Simulation summary

- amorphous silicon oxycarbide with 9% C and no H (modelled as Si42C10O64), reaction Si-C + CH3OH → Si-OCH3 + H-C of one molecule with one Si-C bond, at one 1.93 Å bond picked as typical, with the attacked Si bonded to 2 O and 2 C, and the leaving C to 4 Si at angles of 109°, 113° and 117° to the bond, with the molecule beside it, before it reacts: r2SCAN+rVV10 (remark: the glass is a bond-switching model; other bonds change too) distance from the attacked Si to the leaving C 1.93 Å, distance from the attacked Si to the molecule's O 4.05 Å, distance from the molecule's O to the transferred H 0.97 Å, distance from the leaving C to the transferred H 5.26 Å